| compound | symmetry | system | functional | remark | result |
|---|---|---|---|---|---|
| wurtzite AlN | P63mc | Zr on Al's site next to interstitial H, charge -1, spin 1/2, about Cs symmetry, nucleus: Zr with 1 H at 1.85 Å and 5 N at 2.09 to 2.81 Å, part of the defect and with the most spin | DD-PBE0 on HSE06 geometries | not checked against measurements | quadrupolar coupling constant of ⁹¹Zr 63.3 MHz |
| N₂H₄ at the mono-H-terminated Si(110) surface, one H per topmost Si | - | 0.80 intact molecules per nm² | RPBE-D3//r2SCAN+rVV10 | not checked against measurements | adsorption energy (negative if bound) -0.21 eV |